First-principles data

Co diffusion in Ru (bulk) | PBEsol (remark: the same calculation in r2SCAN missed its lab check) | energy of substitutional Co relative to the lowest-energy Co configuration there 0.00 eV | energy of the Co_Ru–V_Ru pair relative to the most stable Co state there 3.02 eV